methylated amorphous SiO2 (a model of SiOCH), with 2.8 Si-CH3 and 1.4 OH per nm², reaction O-H* + SiH3(NSi2H6) → O-SiH3* + disilazane, 1.45 nm² cell, gas at 10 Pa / transition-state theory on r²SCAN+rVV10 (remark: this method missed its lab check on sticking probabilities; one patch of a glass that a learned potential made; the slab may have a lower form) / activation energy of the reaction from the adsorbed state, from the local Arrhenius slope at 250 °C: 0.91 eV / log10 of the first-order pre-exponential factor for reaction of the adsorbed species in s⁻¹ at 250 °C: 11.3 / log10[k(250 °C)/s⁻¹] for the adsorbed precursor state reacting: 2.5 / base-10 logarithm of the reverse rate coefficient in s⁻¹ at 250 °C: -1.6 / log10 of the reactive uptake coefficient at 250 °C: -10.2
amorphous Al2O3 with 7.2×10¹⁴ OH/cm², reaction Mo(C6H6)2 → Mo(C6H6)* + C6H6, surface cell area 1.11 nm², p = 10 Pa / transition-state theory on optB88-vdW//r²SCAN+rVV10 (remark: r2SCAN+rVV10 missed its lab check on sticking probabilities; a higher saddle may lie on the way; a lower path may exist; an upper limit; one patch of a glass that a learned potential made; the slab has a lower form) / activation energy of the reaction from the adsorbed state, from the local Arrhenius slope at 250 °C: 1.60 eV / log10[k(250 °C)/s⁻¹] for the adsorbed precursor state reacting: -1.9
Ru(0001) (clean surface), reaction [C4H10O3P]H* + HfCl4 → [C4H10O3P]HfCl3* + HCl at a full inhibitor layer of butylphosphonic acid (bound by BuPO3H2 → PC4H10O3* + ½ H2; 5.7 per nm²), surface cell area 1.57 nm², p = 10 Pa / transition-state theory on r²SCAN+rVV10 (remark: not checked against measurements; a higher saddle may lie on the way; an unconfirmed saddle; the reference layer relaxed to a lower form; with estimated vibrations) / activation energy of the reaction from the adsorbed state, from the local Arrhenius slope at 250 °C: 1.57 eV / log10 of the first-order pre-exponential factor for reaction of the adsorbed species in s⁻¹ at 250 °C: 12.0 / log10[k(250 °C)/s⁻¹] for the adsorbed precursor state reacting: -3.1 / log10 of the reactive uptake coefficient at 250 °C: -18.3
a-Si3N4 slab terminated by NH2 (4.3 nm⁻²) and NH (4.3 nm⁻²), reaction N-H* + Hf(NMe2)4 → N-Hf(NMe2)3* + HNMe2 (Hf(NMe2)4 = tetrakis(dimethylamido)hafnium) at a full inhibitor layer of HCOOH (bound by HCOOH + NH2* → CHO2* + NH3; 4.3 per nm²), less one molecule per cell,, surface cell area 1.16 nm², p = 10 Pa / transition-state theory on rev-vdW-DF2//r²SCAN+rVV10 (remark: not checked against measurements; an unconfirmed saddle; its edge-sharing tetrahedra may be unusually reactive; one patch of a glass that a learned potential made; the slab has a lower form; with estimated vibrations) / activation energy of the reaction from the adsorbed state, from the local Arrhenius slope at 250 °C: 0.79 eV / log10[k(250 °C)/s⁻¹] for the adsorbed precursor state reacting: 5.5 / base-10 logarithm of the reverse rate coefficient in s⁻¹ at 250 °C: 8.2 / log10 of the reactive uptake coefficient at 250 °C: -8.6
pristine (100) surface of TiN, reaction [C4H4N]* + Ru(EtCp)2 → EtCp* + [C4H4N]Ru(EtCp)* (Ru(EtCp)2 = bis(ethylcyclopentadienyl)ruthenium) at a full inhibitor layer of pyrrole (bound by pyrrole → C4H4N* + ½ H2; 3.9 per nm²), surface cell area 1.78 nm², p = 10 Pa / transition-state theory on rev-vdW-DF2//r²SCAN+rVV10 (remark: not checked against measurements; from a constrained structure, not a true saddle; the constraint may raise the top; with estimated vibrations) / activation energy of the reaction from the adsorbed state, from the local Arrhenius slope at 250 °C: 2.51 eV / log10[k(250 °C)/s⁻¹] for the adsorbed precursor state reacting: -10.7 / base-10 logarithm of the reverse rate coefficient in s⁻¹ at 250 °C: 8.3 / log10(r_fwd / s⁻¹) per site at 250 °C, reverse reaction neglected: -21.9
bare Cu(111), reaction [C2H5O]* + HfCp(NMe2)3 → NMe2* + [C2H5O]Hf(C5H5)(NMe2)2 (HfCp(NMe2)3 = (cyclopentadienyl)tris(dimethylamido)hafnium) at a full inhibitor layer of ethanol (bound by EtOH → C2H5O* + ½ H2; 4.7 per nm²), less one molecule per cell,, 1.48 nm² cell, gas at 10 Pa / transition-state theory on rev-vdW-DF2//r²SCAN+rVV10 (remark: not checked against measurements; from a constrained structure, not a true saddle; with estimated vibrations) / activation energy of the reaction from the adsorbed state, from the local Arrhenius slope at 250 °C: 0.63 eV / log10[k(250 °C)/s⁻¹] for the adsorbed precursor state reacting: 6.7 / base-10 logarithm of the reverse rate coefficient in s⁻¹ at 250 °C: 3.1 / log10 of the reactive uptake coefficient at 250 °C: -6.8
bare Mo(110), reaction Mo(MeCp)(CO)2(NO) → O* + C8H7MoNO2* (Mo(MeCp)(CO)2(NO) = dicarbonyl(methylcyclopentadienyl)(nitrosyl)molybdenum) at a full inhibitor layer of acetylacetone (enol) (bound by Hacac → C5H7O2* + ½ H2; 3.3 per nm²), 1.54 nm² cell, gas at 10 Pa / transition-state theory on optB88-vdW//r²SCAN+rVV10 (remark: not checked against measurements; a higher saddle may lie on the way; the inhibitors move aside, over an unknown barrier; with estimated vibrations) / activation energy of the reaction from the adsorbed state, from the local Arrhenius slope at 250 °C: 2.33 eV / log10[k(250 °C)/s⁻¹] for the adsorbed precursor state reacting: -12.8 / log10 of the reactive uptake coefficient at 250 °C: -24.4
amorphous HfO2 with 6.7×10¹⁴ OH/cm², reaction O-H* + Hf(NEtMe)4 → O-Hf(NEtMe)3* + HNEtMe (Hf(NEtMe)4 = tetrakis(ethylmethylamido)hafnium) at a full inhibitor layer of aniline (bound by aniline + OH* → C6H6N* + H2O; 4.2 per nm²), surface cell area 1.19 nm², p = 10 Pa / transition-state theory on rev-vdW-DF2//r²SCAN+rVV10 (remark: not checked against measurements; a surface atom is drawn up, over an unknown barrier; an unconfirmed saddle; crowded by its periodic images; one patch of a glass that a learned potential made; with estimated vibrations) / activation energy of the reaction from the adsorbed state, from the local Arrhenius slope at 250 °C: 2.22 eV / log10[k(250 °C)/s⁻¹] for the adsorbed precursor state reacting: -12.0
W(110) (clean surface), reaction Mo(cht)(CO)3 → C10H7MoO3* + H* (by C-H scission; Mo(cht)(CO)3 = tricarbonyl(cycloheptatriene)molybdenum) at a full inhibitor layer of acetylacetone (enol) (bound by Hacac → C5H7O2* + ½ H2; 2.7 per nm²), less one molecule per cell,, surface cell area 1.48 nm², p = 10 Pa / transition-state theory on rev-vdW-DF2//r²SCAN+rVV10 (remark: not checked against measurements; with estimated vibrations) / activation energy of the reaction from the adsorbed state, from the local Arrhenius slope at 250 °C: 0.47 eV / log10[k(250 °C)/s⁻¹] for the adsorbed precursor state reacting: 8.6 / base-10 logarithm of the reverse rate coefficient in s⁻¹ at 250 °C: 7.3 / log10 of the reactive uptake coefficient at 250 °C: 0.0